Computed values

HBr-mediated Sn–O bond scission in the SnO2 model cluster Sn(OH)3-OSn(OH)3 in water (extra explicit H2O: 3, etchant: 1 mol/L, preassociated, pathway: metal binds incoming ligand first) was studied in ωB97M-V/SMD//B3LYP-D4 (remark: this method missed its lab check; the change with temperature is unreliable; the metal has fewer neighbors than in many solids, so may react far more easily than its film; the metal may hold too few waters; ωB97M-V's barriers on metals are below measured ones; forms with a further bridge, which can be much lower, were left out), where its Gibbs energy barrier at 80 °C (largest rise from the reactants or any minimum reached first) equals 50.4 kJ/mol and its log10 of the Eyring rate per bond in s⁻¹ (80 °C, 1 mol/L of preassociated etchant) equals 5.4. Within ωB97M-V/SMD//B3LYP-D4, the aqueous cleavage of the Si-N bond of Si(OH)3-NHSi(OH)3 (a cluster model of silicon nitride) by acid hydrolysis with H3O⁺ (3 further explicit waters, etchant at 1 mol/L, associative path) (remark: this method missed its lab check; the change with temperature is unreliable; ωB97M-V's Si-N barriers are far below those from measured etch rates) is found to have a Gibbs energy barrier at 80 °C (largest rise from the reactants or any minimum reached first) of 49.8 kJ/mol, a log10 of the Eyring rate per bond in s⁻¹ (80 °C, 1 mol/L of etchant) of 5.5, a Gibbs energy barrier at 160 °C (largest rise from the reactants or any minimum reached first) of 66.7 kJ/mol and a log10 of the Eyring rate per bond in s⁻¹ (160 °C, 1 mol/L of etchant) of 4.9. Within ωB97M-V/SMD//B3LYP-D4, the aqueous cleavage of the Si-Si bond of SiH2(OH)-Si(GeH3)3 (a cluster model of SiGe) by F⁻ (3 further explicit waters, etchant at 1 mol/L, associative path) (remark: this method missed its lab check; the change with temperature is unreliable) is found to have a Gibbs energy barrier at 80 °C (largest rise from the reactants or any minimum reached first) of 50.2 kJ/mol and a log10 of the Eyring rate per bond in s⁻¹ (80 °C, 1 mol/L of etchant) of 5.4. Within ωB97M-V/SMD//B3LYP-D4, the reaction of the silicon oxynitride model cluster Si(NH2)2(OH)-OSiH3 with HF and H3O⁺ in water to break the Si–O bond (associative reaction path, 1 M etchant as a preformed complex, 3 added explicit waters) (remark: this method missed its lab check; the change with temperature is unreliable; probably overstates the barrier, as another protonated group would leave first) is found to have a Gibbs energy barrier at 80 °C (largest rise from the reactants or any minimum reached first) of 34.9 kJ/mol and a log10 of the Eyring rate per bond in s⁻¹ (80 °C, 1 mol/L of preassociated etchant) of 7.7. Within ωB97M-V/SMD//B3LYP-D4, hydrolysis of the Si–Ge bond in the SiGe cluster model SiHF2-GeH3 by H2O in aqueous solution (associative route in pure H₂O, 3 explicit waters in addition to the reactants) (remark: this method missed its lab check; the change with temperature is unreliable; ωB97M-V's barriers for Ge and SiGe are far above those from measured etch rates) is found to have a Gibbs energy barrier at 80 °C (largest rise from the reactants or any minimum reached first) of 71.0 kJ/mol, a log10 of the Eyring rate per bond in s⁻¹ (80 °C, in pure water) of 2.4, a Gibbs energy barrier at 160 °C (largest rise from the reactants or any minimum reached first) of 82.7 kJ/mol and a log10 of the Eyring rate per bond in s⁻¹ (160 °C, in pure water) of 3.0. the aqueous oxidation of the Si-H bond of Si(SiH3)2F-H (a cluster model of silicon) by HO2⁻ (3 further explicit waters, etchant at 1 mol/L, multistep oxidation) was studied in ωB97M-V/SMD//B3LYP-D4 (remark: this method missed its lab check; the change with temperature is unreliable; probably too high, as this functional overestimates saddles with a long O-O bond), where its Gibbs energy barrier at 80 °C (largest rise from the reactants or any minimum reached first) equals 68.8 kJ/mol and its log10 of the Eyring rate per bond in s⁻¹ (80 °C, 1 mol/L of etchant) equals 2.7. Within ωB97M-V/SMD//B3LYP-D4, Zn-O bond cleavage in Zn(OH)(H2O)2-OZn(OH)(H2O)2 (a cluster model for In, Ga, Zn or Sn oxides such as IGZO or ITO) by OH⁻ in aqueous solution (extra explicit H2O: 3, etchant: 1 mol/L, reaction type: hydrolysis) (remark: this method missed its lab check; the change with temperature is unreliable; the metal has fewer neighbors than in many solids, so may react far more easily than its film; the metal may hold too few waters; ωB97M-V's barriers on metals are below measured ones; forms with a further bridge, which can be much lower, were left out) is found to have a Gibbs energy barrier at 80 °C (largest rise from the reactants or any minimum reached first) of 42.3 kJ/mol and a log10 of the Eyring rate per bond in s⁻¹ (80 °C, 1 mol/L of etchant) of 6.6. Si–Sn bond oxidation in SiH3-SnH3 (SiGeSn model cluster) by aqueous HO2⁻ (explicit solvation by 3 extra waters, 1 molar etchant, oxidation in more than one elementary step) was studied in ωB97M-V/SMD//B3LYP-D4 (remark: this method missed its lab check; the change with temperature is unreliable), where its Gibbs energy barrier at 80 °C (largest rise from the reactants or any minimum reached first) equals 50.5 kJ/mol and its log10 of the Eyring rate per bond in s⁻¹ (80 °C, 1 mol/L of etchant) equals 5.4. Within ωB97M-V/SMD//B3LYP-D4, the aqueous oxidation of the Si-Sn bond of SiH3-SnH3 (a cluster model of SiGeSn) by peracetic acid (3 further explicit waters, etchant at 1 mol/L, one-step oxidation) (remark: this method missed its lab check; the change with temperature is unreliable) is found to have a Gibbs energy barrier at 80 °C (largest rise from the reactants or any minimum reached first) of 117.2 kJ/mol and a log10 of the Eyring rate per bond in s⁻¹ (80 °C, 1 mol/L of etchant) of -4.5. Within ωB97M-V/SMD//B3LYP-D4, the aqueous cleavage of the Si-Si bond of Si(OH)-Si under the dimer of a nine-atom cage cut from Si(100) and capped with H (a cluster model of silicon) by HF (with 3 extra explicit water molecules and 1 M etchant, via an associative route) (remark: this method missed its lab check; the change with temperature is unreliable) is found to have a Gibbs energy barrier at 80 °C (largest rise from the reactants or any minimum reached first) of 82.7 kJ/mol and a log10 of the Eyring rate per bond in s⁻¹ (80 °C, 1 mol/L of etchant) of 0.6. Within ωB97M-V/SMD//B3LYP-D4, the aqueous cleavage of the Si-Ge bond of Si(GeH3)3-GeH3 (a cluster model of SiGe) by water (3 further explicit waters, in pure water, direct path with no adduct) (remark: this method missed its lab check; the change with temperature is unreliable; rough, as its top isn't a saddle; ωB97M-V's barriers for Ge and SiGe are far above those from measured etch rates) is found to have a Gibbs energy barrier at 80 °C (largest rise from the reactants or any minimum reached first) of 144.6 kJ/mol, a log10 of the Eyring rate per bond in s⁻¹ (80 °C, in pure water) of -8.5, a Gibbs energy barrier at 160 °C (largest rise from the reactants or any minimum reached first) of 156.3 kJ/mol and a log10 of the Eyring rate per bond in s⁻¹ (160 °C, in pure water) of -5.9. Within ωB97M-V/SMD//B3LYP-D4, Ge–Si bond oxidation in GeH3-SiH3 (SiGe model cluster) by aqueous HO2⁻ (explicit solvation by 3 extra waters, 1 molar etchant, oxidation in more than one elementary step) (remark: this method missed its lab check; the change with temperature is unreliable; ωB97M-V's barriers for Ge and SiGe are far above those from measured etch rates) is found to have a Gibbs energy barrier at 80 °C (largest rise from the reactants or any minimum reached first) of 55.3 kJ/mol and a log10 of the Eyring rate per bond in s⁻¹ (80 °C, 1 mol/L of etchant) of 4.7. the aqueous cleavage of the B-O bond of B(OH)2-OSi(OH)3 (a cluster model of borosilicate glass) by water (helped by F⁻) (with 3 extra explicit water molecules and 1 M etchant, via an associative route) was studied in ωB97M-V/SMD//B3LYP-D4 (remark: this method missed its lab check; the change with temperature is unreliable), where its Gibbs energy barrier at 80 °C (largest rise from the reactants or any minimum reached first) equals 54.3 kJ/mol and its log10 of the Eyring rate per bond in s⁻¹ (80 °C, 1 mol/L of etchant) equals 4.8. F⁻-induced Sc–O bond scission in the Sc2O3 model cluster Sc(OH)F(H2O)-OSc(OH)2(H2O) in water (3 additional explicit waters, etchant concentration 1 mol/L, via initial coordination of the entering group to the metal) was studied in ωB97M-V/SMD//B3LYP-D4 (remark: this method missed its lab check; the change with temperature is unreliable; the metal has fewer neighbors than in many solids, so may react far more easily than its film; the metal may hold too few waters; ωB97M-V's barriers on metals are below measured ones; forms with a further bridge, which can be much lower, were left out), where its Gibbs energy barrier at 80 °C (largest rise from the reactants or any minimum reached first) equals 53.9 kJ/mol and its log10 of the Eyring rate per bond in s⁻¹ (80 °C, 1 mol/L of etchant) equals 4.9. HF-mediated Ge–Si bond scission in the SiGe model cluster GeH(SiH3)2-SiH3 in water (direct mechanism with no adduct intermediate, 3 additional explicit waters, etchant concentration 1 mol/L) was studied in ωB97M-V/SMD//B3LYP-D4 (remark: this method missed its lab check; the change with temperature is unreliable; ωB97M-V's barriers for Ge and SiGe are far above those from measured etch rates), where its Gibbs energy barrier at 80 °C (largest rise from the reactants or any minimum reached first) equals 196.4 kJ/mol and its log10 of the Eyring rate per bond in s⁻¹ (80 °C, 1 mol/L of etchant) equals -16.2. Si-O bond breaking by H2O, with assistance from HF, in the water-solvated Si(OH)3-OSiH3 cluster model of SiO2 (with 3 extra explicit water molecules and 1 M etchant, via an associative route) was studied in ωB97M-V/SMD//B3LYP-D4 (remark: this method missed its lab check; the change with temperature is unreliable), where its Gibbs energy barrier at 80 °C (largest rise from the reactants or any minimum reached first) equals 99.8 kJ/mol and its log10 of the Eyring rate per bond in s⁻¹ (80 °C, 1 mol/L of etchant) equals -1.9. Within ωB97M-V/SMD//B3LYP-D4, the cleavage of the Si–Si bond in the Si cluster model Si(SiH3)(OH)2-SiH3 by H3PO4 in water (direct mechanism with no adduct intermediate, 3 additional explicit waters, etchant concentration 1 mol/L) (remark: this method missed its lab check; the change with temperature is unreliable) is found to have a Gibbs energy barrier at 80 °C (largest rise from the reactants or any minimum reached first) of 104.0 kJ/mol, a log10 of the Eyring rate per bond in s⁻¹ (80 °C, 1 mol/L of etchant) of -2.5, a Gibbs energy barrier at 160 °C (largest rise from the reactants or any minimum reached first) of 121.4 kJ/mol and a log10 of the Eyring rate per bond in s⁻¹ (160 °C, 1 mol/L of etchant) of -1.7. the aqueous cleavage of the Si-H bond of Si(OH)-H on an edge of a ten-atom cage cut from silicon and capped with H, as on a (100) face (a cluster model of silicon) by OH⁻ (with 3 extra explicit water molecules and 1 M etchant, via an associative route) was studied in ωB97M-V/SMD//B3LYP-D4 (remark: this method missed its lab check; the change with temperature is unreliable), where its Gibbs energy barrier at 80 °C (largest rise from the reactants or any minimum reached first) equals 66.8 kJ/mol and its log10 of the Eyring rate per bond in s⁻¹ (80 °C, 1 mol/L of etchant) equals 3.0. Within ωB97M-V/SMD//B3LYP-D4, the cleavage of the Ge-H bond in GeH(GeH3)F-H (Ge cluster model) by aqueous HF2⁻ (direct mechanism with no adduct intermediate, 3 additional explicit waters, etchant concentration 1 mol/L) (remark: this method missed its lab check; the change with temperature is unreliable; ωB97M-V's barriers for Ge and SiGe are far above those from measured etch rates) is found to have a Gibbs energy barrier at 80 °C (largest rise from the reactants or any minimum reached first) of 130.6 kJ/mol and a log10 of the Eyring rate per bond in s⁻¹ (80 °C, 1 mol/L of etchant) of -6.5. Within ωB97M-V/SMD//B3LYP-D4, the aqueous cleavage of the Ge-Ge bond of Ge(GeH3)2F-GeH3 (a cluster model of germanium) by HF2⁻ (3 further explicit waters, etchant at 1 mol/L, associative path) (remark: this method missed its lab check; the change with temperature is unreliable; ωB97M-V's barriers for Ge and SiGe are far above those from measured etch rates) is found to have a Gibbs energy barrier at 80 °C (largest rise from the reactants or any minimum reached first) of 133.3 kJ/mol and a log10 of the Eyring rate per bond in s⁻¹ (80 °C, 1 mol/L of etchant) of -6.9. Within ωB97M-V/SMD//B3LYP-D4, the aqueous reaction Si(NH2)(OH)2-OSiH3 + H3O⁺ (acid hydrolysis of the Si-O bond, silicon oxynitride cluster model) (with 3 extra explicit water molecules and 1 M etchant, via an associative route) (remark: this method missed its lab check; the change with temperature is unreliable; probably overstates the barrier, as another protonated group would leave first) is found to have a Gibbs energy barrier at 80 °C (largest rise from the reactants or any minimum reached first) of 34.4 kJ/mol, a log10 of the Eyring rate per bond in s⁻¹ (80 °C, 1 mol/L of etchant) of 7.8, a Gibbs energy barrier at 160 °C (largest rise from the reactants or any minimum reached first) of 51.3 kJ/mol and a log10 of the Eyring rate per bond in s⁻¹ (160 °C, 1 mol/L of etchant) of 6.8. Within ωB97M-V/SMD//B3LYP-D4, HCl-mediated Ga–Sb bond scission in the GaSb model cluster Ga(OH)2(H2O)-SbH2 in water (extra explicit H2O: 3, etchant: 1 mol/L, preassociated, pathway: metal binds incoming ligand first) (remark: this method missed its lab check; the change with temperature is unreliable; the metal has fewer neighbors than in many solids, so may react far more easily than its film; the metal may hold too few waters; ωB97M-V's barriers on metals are below measured ones) is found to have a Gibbs energy barrier at 80 °C (largest rise from the reactants or any minimum reached first) of 101.4 kJ/mol and a log10 of the Eyring rate per bond in s⁻¹ (80 °C, 1 mol/L of preassociated etchant) of -2.1. the Si(GeH3)(SiH3)(OH)-SiH3 + HF reaction in water (Si-Si cleavage, SiGe cluster model) (with 3 extra explicit water molecules and 1 M etchant, via an associative route) was studied in ωB97M-V/SMD//B3LYP-D4 (remark: this method missed its lab check; the change with temperature is unreliable), where its Gibbs energy barrier at 80 °C (largest rise from the reactants or any minimum reached first) equals 99.9 kJ/mol and its log10 of the Eyring rate per bond in s⁻¹ (80 °C, 1 mol/L of etchant) equals -1.9. the aqueous cleavage of the Si-N bond of Si(NH2)3-NH2 (a cluster model of silicon nitride) by acetic acid (with 3 extra explicit water molecules and 1 M etchant, via an associative route) was studied in ωB97M-V/SMD//B3LYP-D4 (remark: this method missed its lab check; the change with temperature is unreliable; ωB97M-V's Si-N barriers are far below those from measured etch rates), where its Gibbs energy barrier at 80 °C (largest rise from the reactants or any minimum reached first) equals 33.9 kJ/mol and its log10 of the Eyring rate per bond in s⁻¹ (80 °C, 1 mol/L of etchant) equals 7.9.